Calculated properties

DFT (PBEsol) run on ordered Mg0.5Cd0.5Se (space group I-42d) finished: elastic stiffness constant C33 = 62.35 GPa, elastic stiffness constant C44 = 21.85 GPa, polycrystalline Poisson's ratio ν (Hill average) = 0.363, longitudinal sound speed in the polycrystalline material = 3.937 km s⁻¹, polycrystalline transverse sound velocity = 1.825 km s⁻¹, Debye characteristic temperature from elastic data = 203.6 K